formula, system, theory, remark, result
a-SiO2 slab with a surface OH concentration of 4.1 per nm², "reaction O-H* + SiH2(NHtBu)2 → O-SiH(NHtBu)2* + H2 (first ligand exchange), simulation cell of area 1.45 nm²", HSE06-D3(BJ)//r²SCAN+rVV10, one patch of a glass that a learned potential made, "post-reaction slab LUMO (vs. vacuum, any volatile product removed) -1.42 eV"
H-Si(111) surface with each top Si atom singly terminated, "etch step (*Si)SiI3 + HCl(g) → *SiH + SiI3Cl(g) (HCl breaking the last Si-Si back bond), in-plane cell area of 1.15 nm²", r²SCAN+rVV10, "its k-points omit Γ, so the gap may be too wide", "E_LUMO of the reacted slab (E_vac = 0, any gas product removed) -3.62 eV"